We ran r²SCAN on HSE06 geometries on the complex formed by an interstitial H atom and an interstitial Fe atom in Si-I (charge 0, spin 3/2, about Cs symmetry, nucleus: Si with 4 Si at 2.36 to 2.39 Å and 1 Fe at 2.88 Å, 2.88 Å from the atom with the most spin, mean of 2 alike) and found that its net spin within the atom's Voronoi cell is 0.000 electrons.